[r²SCAN0] HfSiS4 (I41/amd): calculated band gap = 3.59 eV